[DFT (r2SCAN)] BaCaF2 (space group R-3m): E_f = -3.12 eV/atom